First-principles data

Calculations on the (010) surface of Ag3GeS4 (Pmn21) (13.6 Å film) with r2SCAN yield a calculated bandgap of 0.00 eV.